| formula | space group | case | measured | method | result |
|---|---|---|---|---|---|
| orthorhombic MgSnZn$_{2}$O$_{4}$ | Imm2, orthorhombic | - | - | rev-vdW-DF2 | calculated smallest direct gap 1.869 eV |
| rhombohedral AuSbO$_{2}$ | R-3m, rhombohedral | (0001) in-plane biaxial strain of -3% | - | HSE | calculated smallest direct gap 2.495 eV |
| Zn2TeSe | P-4m2 | - | ZnSe0.5Te0.5 (alloy, F-43m): band gap 2.3 eV | DD-RSH-CAM | calculated smallest direct gap 2.377 eV |
| rhombohedral HfTiFe$_{3}$P$_{2}$ | R3m, rhombohedral | - | - | HSE | calculated smallest direct gap 1.766 eV; median energy of the optical transitions 4.210 eV |